{"formula": "intermetallic TaCo₄Ga₃", "sg": "P4/mmm", "xc": "r2SCAN", "net magnetic moment μ [μB per atom]": 0.00}